DFT results

## interstitial O near the interface of amorphous HfO2 on amorphous Al2O3, 5.1 Å into the amorphous Al2O3 from interface 2, bonded to 2 O at charge +2, bonded to 3 Al at charge -2
TASK results
remark: one site in one model; shallow levels aren't counted; includes a wider rearrangement of the stack; the defect moves or rebonds away from this site; its depth differs with its charge
stable charge state at the a-HfO₂ VBM: 2 e
stable charge state at the CBM of amorphous HfO₂: -2 e

## missing O atom with 2 F atoms added, near the boundary of amorphous HfO₂ on amorphous SiO₂, a-HfO₂ side of interface 1, d = 2.0 Å
HSE06 hybrid DFT results
remark: one site in one model; shallow levels aren't counted
stable charge state at the a-HfO₂ VBM: 2 e
stable charge state at the CBM of amorphous HfO₂: 0.00 e